Calculated properties

a photovoltaic cell's simulation (drift-diffusion, with G0W0's gap and AMSET on r2SCAN's bands) gives indium gallium sulfide (InGaS3) (Cmc2_1) (light: 405, lifetime: 1, gap: G0W0, bands: semilocal) a PCE under a 405 nm laser of 0.00 %.

a photovoltaic cell's simulation (drift-diffusion from r2SCAN+rVV10 and HSE06, with an input set by hand) gives CuP4Se4I (Cmce) (light: 405, lifetime: 1, gap: HSE06, bands: semilocal, electron mobility: 5, hole mobility: 5) (remark: with an input set by hand) a PCE under a 405 nm laser of 50.9 %, a Voc (405 nm laser) of 1.87 V, an I_sc per watt of incident laser power at 405 nm of 323 mA/W and a fill factor (FF) under a 405 nm laser of 84 %.

a photovoltaic cell's simulation (drift-diffusion, with G0W0's gap and AMSET on r2SCAN's bands) gives Cs2MoS4 (Pnma) (light: 405, lifetime: 1, gap: G0W0, bands: semilocal) a PCE under a 405 nm laser of 0.00 %.

a photovoltaic cell's simulation (drift-diffusion, with HSE06's gap and AMSET on r2SCAN's bands) predicts that magnesium molybdenum sulfide (MgMo3S4) (P-1) has a PCE under a 405 nm laser of 39.1 %, a fill factor (FF) under a 405 nm laser of 86 %, an I_sc per watt of incident laser power at 405 nm of 327 mA/W and a Voc (405 nm laser) of 1.39 V.

a photovoltaic cell's simulation (drift-diffusion, with HSE06's gap and AMSET on r2SCAN's bands) gives Sb8Se3S9 (P-1) a PCE under a 405 nm laser of 32.7 %, a fill factor (FF) under a 405 nm laser of 85 %, an I_sc per watt of incident laser power at 405 nm of 327 mA/W and a Voc (405 nm laser) of 1.18 V.